{"formula": "rhombohedral Fe5Co2", "sg": "R-3m", "xc": "r2SCAN, from the optical spectrum", "ω_p,intra [eV]": 6.27}
{"formula": "tetragonal Nb5Bi", "sg": "P42/mmc", "xc": "r2SCAN, from the optical spectrum", "ω_p,intra [eV]": 2.22}
{"formula": "orthorhombic La2Pd5Ga3", "sg": "Ibam", "xc": "r2SCAN, from the optical spectrum", "ω_p,intra [eV]": 3.13}
{"formula": "PaSc2Fe", "sg": "Pnma", "xc": "r2SCAN, from the optical spectrum", "ω_p,intra [eV]": 1.92}
{"formula": "Nb4AlC3 MAX phase", "xc": "r2SCAN, from the optical spectrum", "ω_p,intra [eV]": 3.05}
{"formula": "monoclinic NbW4", "sg": "C2/m", "xc": "r2SCAN, from the optical spectrum", "ω_p,intra [eV]": 7.09}
{"formula": "rhombohedral Ca2Pd3Ge", "sg": "R-3m", "case": "wavelength: 1240, thickness: 10", "xc": "r2SCAN, from the optical spectrum", "ω_p,intra [eV]": 4.18}
{"formula": "tetragonal TaV2W2Si10", "sg": "I4/mmm", "xc": "r2SCAN, from the optical spectrum", "ω_p,intra [eV]": 3.55}
{"formula": "tetragonal LaCoGe", "sg": "P4/nmm", "xc": "r2SCAN, from the optical spectrum", "ω_p,intra [eV]": 1.71}
{"formula": "Hf3AlC", "sg": "Cmcm", "xc": "r2SCAN, from the optical spectrum", "ω_p,intra [eV]": 4.17}
{"formula": "BaPdGe2", "sg": "Cmcm", "xc": "r2SCAN, from the optical spectrum", "ω_p,intra [eV]": 4.33}
{"formula": "L11 NiCu", "sg": "R-3m", "xc": "r2SCAN, from the optical spectrum", "ω_p,intra [eV]": 5.71}
{"formula": "rhombohedral Li2Pr2Cu15", "sg": "R-3m", "xc": "r2SCAN, from the optical spectrum", "ω_p,intra [eV]": 3.54}
{"formula": "hexagonal Ti2Cr3Si", "sg": "P63/mmc", "xc": "r2SCAN, from the optical spectrum", "ω_p,intra [eV]": 3.71}
{"formula": "rhombohedral Ni4Al3Ge", "sg": "R-3m", "xc": "r2SCAN, from the optical spectrum", "ω_p,intra [eV]": 6.80}
{"formula": "Pt2SnBi3", "sg": "P21", "xc": "r2SCAN+rVV10, from the optical spectrum", "ω_p,intra [eV]": 3.29}
{"formula": "tetragonal Y2ScGe2", "sg": "P4/mbm", "xc": "r2SCAN, from the optical spectrum", "ω_p,intra [eV]": 2.83}
{"formula": "tetragonal Ti4MoTe4", "sg": "I4/m", "case": "wavelength: 633, thickness: 10", "xc": "PBEsol, from the optical spectrum", "ω_p,intra [eV]": 2.21}
{"formula": "tetragonal ScCu2", "sg": "I4/mmm", "xc": "r2SCAN, from the optical spectrum", "ω_p,intra [eV]": 4.69}
{"formula": "hexagonal Sc5Al4", "sg": "P63/mcm", "xc": "r2SCAN, from the optical spectrum", "ω_p,intra [eV]": 2.09}
{"formula": "monoclinic Zr4Ga2S", "sg": "C2/m", "xc": "r2SCAN, from the optical spectrum", "ω_p,intra [eV]": 3.42}
{"formula": "monoclinic Zr4Co2In5", "sg": "P2/m", "case": "wavelength: 555, thickness: 200", "xc": "PBEsol, from the optical spectrum", "ω_p,intra [eV]": 3.13}
{"formula": "Sc6Ni2Cd", "sg": "Immm", "case": "wavelength: 267, thickness: 10", "xc": "r2SCAN, from the optical spectrum", "ω_p,intra [eV]": 1.50}
{"formula": "trigonal Y3Ti2N4", "sg": "P-3m1", "xc": "r2SCAN, from the optical spectrum", "ω_p,intra [eV]": 2.72}
{"formula": "orthorhombic SrLa3Te4", "sg": "Cmmm", "xc": "r2SCAN+rVV10, from the optical spectrum", "ω_p,intra [eV]": 3.87}
{"formula": "Sc3InN2", "sg": "P63/mmc", "xc": "r2SCAN, from the optical spectrum", "ω_p,intra [eV]": 4.12}
{"formula": "FeCo4Al", "sg": "C2/m", "xc": "r2SCAN, from the optical spectrum", "ω_p,intra [eV]": 5.91}
{"formula": "ScFe2", "sg": "Fd-3m", "xc": "r2SCAN, from the optical spectrum", "ω_p,intra [eV]": 3.59}
{"formula": "cubic BiNi2O4", "sg": "Fd-3m", "xc": "r2SCAN, from the optical spectrum", "ω_p,intra [eV]": 1.16}
{"formula": "monoclinic Sr2Pt2In", "sg": "C2/c", "xc": "r2SCAN, from the optical spectrum", "ω_p,intra [eV]": 2.41}
{"formula": "trigonal Sc6Sn2O", "sg": "P-3m1", "xc": "r2SCAN, from the optical spectrum", "ω_p,intra [eV]": 2.34}
{"formula": "tetragonal NdCu2Si2", "sg": "I4/mmm", "xc": "r2SCAN, from the optical spectrum", "ω_p,intra [eV]": 5.26}